With HSE06, we obtain for the complex formed by the oxygen self-interstitial and tungsten at the hafnium position in m-hafnium oxide (charge +1, spin 1/2, about C1 symmetry, nucleus: W with 7 O at 1.87 to 2.29 Å, part of the defect, 3.72 Å from the atom with the most spin) (remark: transition-metal guests' couplings missed their lab check; this charge is never the stable one; the isotropic part lacks core polarization; in a test radical the isotropic part was over 25% off the all-electron value) a dipolar hyperfine constant T(¹⁸³W) (A∥ = A$_{iso}$ + 2T) of -0.11 MHz.